Computed values

Pb_Ga in alpha-gallium(III) nitride (charge state -1, free-carrier scattering neglected, defect concentration 1 × 10²⁰ cm⁻³, directionally averaged) was studied in PBEsol (partly with r²SCAN force constants) + T-matrix and Boltzmann transport (remark: the same calculation in r2SCAN missed its lab check on dopants that give free carriers; the defect's scattering is probably a little low), where its lattice contribution to thermal conductivity at 300 K including boundary scattering with Lb = 20 nm equals 14.9 W/m·K, its lattice contribution to thermal conductivity at 300 K including boundary scattering with Lb = 100 nm equals 29.8 W/m·K and its lattice contribution to thermal conductivity at 300 K including boundary scattering with Lb = 1000 nm equals 46.0 W/m·K.
Mo_Al in w-aluminium nitride (q = -1, spin state 2S = 4) was studied in r²SCAN + T-matrix (remark: not checked against measurements; the defect's scattering is probably a little low; a charged defect's resonance can depend on the cell's size; leaves out scattering by the defect's spin or reorientation; rough, as an atom is too loosely held to be harmonic), where its f_res,min from the phonon scattering phase shifts, sharp or broad resonance equals 1.6 THz.
Within HSE06 ΔSCF on r²SCAN geometries, N on Ge's site next to a vacancy of Ge in diamond-cubic Ge (Fd-3m) (at the measured lattice, charge -1, atom: Ge with 1 N at 1.95 Å and 3 Ge at 2.47 to 2.53 Å, 2.0 Å from the defect) (remark: such values missed their lab check; the ground state's spin is unsure; one k-point can split like atoms by about 0.3 eV) is found to have a Ge 2p core-level shift relative to the perfect crystal of 0.29 eV.
Within a mean-field microkinetic model on r²SCAN+rVV10//rev-vdW-DF2 (worse than guessing on published processes), MeCpPtMe3/H₂ thermal ALD of Pt on Pt(111) (doses: 10 Pa for 2 s then 100 Pa for 10 s, with 5 s purges) (remark: this model missed its lab check; the model has no sink for the precursor's carbon, so any that stays limits growth; no growth of Pt; that may be false, as this functional puts deposition too far uphill) is found to have a net Pt GPC at 100 °C of 0.064 atoms/nm² and a net Pt GPC at 200 °C of 0.00 atoms/nm².
the cathodic half-reaction converting [Co(C₂O₄)(H₂O)₄]⁺ to neutral [Co(C₂O₄)(H₂O)₄] in aqueous media (ligand, in any protonation state: oxalate) was studied in ωB97M-V/C-PCM//B3LYP-D4 with no outer waters and a literature proton hydration energy (remark: the same calculation in ωB97M-V/SMD missed its lab check), where its standard half-cell reduction potential versus SHE equals 2.15 V.
the gas-phase dissociative ionization e⁻ + Zr(OMe)3(OSiMe3) → Zr(OMe)3 + OSiMe3⁺ (rearranged) + 2 e⁻ was studied in PBE0-D3(BJ)//ωB97X-D3(BJ) (remark: not checked against measurements), where its thermochemical threshold at 0 K equals 11.55 eV.
Cu on B's site in cubic BAs (charge -2) was studied in r²SCAN + T-matrix (remark: not checked against measurements), where its f_res,min from the phonon scattering phase shifts, sharp or broad resonance equals 3.6 THz.
A Zn atom (bonded to 3 O; 3.78 Å from the defect) at an O vacancy (charge +2; the missing O was bonded to 3 Ga; nearest metals Ga at 1.8 Å, Ga at 2.2 Å, Ga at 2.5 Å, Zn at 2.9 Å and Zn at 3.8 Å) in amorphous Ga-Zn mixed oxide with a molar Ga-to-Zn ratio of 1:1 was studied in r²SCAN (remark: such values missed their lab check; a learned potential made the glass; includes a lasting rearrangement of the glass), where its zinc-67 quadrupolar coupling C_Q equals 48.4 MHz and its asymmetry parameter η of the electric field gradient tensor equals 0.23.
Within r²SCAN, α-phase Ga₂O₃ (space group R-3c) with 3.12% of the Ga atoms replaced by Mo (1.3×10²¹ cm⁻³) (neutral dopants arranged periodically, fixed undoped r2SCAN cell, without spin-orbit interaction) (remark: not checked against measurements) is found to have a dopant-induced VB edge shift (host-core reference) of -0.033 eV, an unfolded spectral weight of the valence band maximum of 96 %, a percentage contribution of molybdenum to the valence band maximum (VBM) of 0.1 %, an exchange splitting of the valence band maximum (minority minus majority spin) of 0.012 eV, a ΔE_CBM (doped minus undoped, host cores aligned) of 0.101 eV and a conduction-band-edge spectral weight after doping of 97 %.
A surface Ru atom (bonded to 3 H and 9 Ru, and to Si of the adsorbate; 0.3 Å above the adsorbate-free surface's top heavy atom; one of 2 alike) beside reacted SiH2(NHtBu)2 (turned into C8H23N2Si (with H from the slab, on Ru)) on Ru(0001), with a full layer of H in fcc hollows (coverage 0.63 per nm²) was studied in r²SCAN ΔSCF on r²SCAN+rVV10 geometries (remark: its lab check passed, but had no case like this; other products may be lower), where its EB(Ru 3d5/2) (EF = 0, calibrated to one experimental line) equals 280.01 eV, its Ru 3d5/2 relative binding energy (substrate line set to zero) equals 0.02 eV, its initial-state contribution to the Ru 3d5/2 core-level shift relative to the substrate peak equals -0.11 eV and its screening component of the substrate-referenced ruthenium 3d5/2 binding-energy shift equals 0.13 eV.
Within PBEsol on HSE06 geometries, Sn on Hf's site next to interstitial N in monoclinic HfO2 (P21/c) (charge +2, spin 1/2, about C1 symmetry, nucleus: Sn with 6 O at 2.03 to 2.29 Å, part of the defect, 3.3 Å from the atom with the most spin) (remark: the isotropic part lacks core polarization) is found to have a Fermi contact term of the ¹¹⁹Sn hyperfine interaction of -158 MHz and an axial component b of the tin-119 hyperfine tensor (A∥ = A_iso + 2b) of -6.63 MHz.
AlH(N(CH3)2)2 adsorbed on Al/Cu-terminated θ-CuAl2(101) was studied in detailed balance with unit sticking on optB88-vdW//rev-vdW-DF2 (remark: the same calculation in rev-vdW-DF2 missed its lab check on binding energies), where its desorption rate constant at 200 °C, log10(k/s⁻¹) equals -5.2, its desorption rate constant at 300 °C, log10(k/s⁻¹) equals -1.0 and its desorption rate constant at 400 °C, log10(k/s⁻¹) equals 2.0.